Simulation summary

When Ta substituting for Zr in Zr2PdAl3 (R-3m) (1 in 8) is calculated with DFT-HSE06, the substitution energy is 0.75 eV.
We ran DFT-r2SCAN on the Ni_Pd defect (14-fold site) in Pd₃B (Pnma, No. 62) (1 out of 24) and found that its substitution energy is 0.57 eV.
We ran PET-OMat-S (machine-learned potential) on the Ag_Ni defect (next to 12 Ni) in Ni₇Cr (Fm3̄m, No. 225) (1 out of 28) and found that its substitution energy is 0.96 eV.
When the Pb_Ga defect (5-fold site) in Al₄Ga₃CuBa₂ (C222, No. 21) (1 out of 9) is calculated with DFT-HSE06, the substitution energy is 0.47 eV.
When Ni substituting for Au in L12 AuCu3 (Pm-3m) (1 in 8) is calculated with DFT (LDA) (remark: doubtful: it includes the strain energy of another functional's geometry), the substitution energy is 0.17 eV.
We ran DFT-r2SCAN on the Ti_Hf defect in Hf₆CN (P3̄1c, No. 163) (1 out of 24) and found that its substitution energy is 0.15 eV.
We ran SG4 on the Al_Ge defect in Rh₅Mg₂B₂Ge (P4/mbm, No. 127) (1 out of 4) (remark: doubtful: it includes the strain energy of another functional's geometry) and found that its substitution energy is -0.55 eV.
We ran DFT-r2SCAN on the Mn_Co defect in NiCoY₂B₂N₂ (P4̄m2, No. 115) (1 out of 4) and found that its substitution energy is 0.68 eV.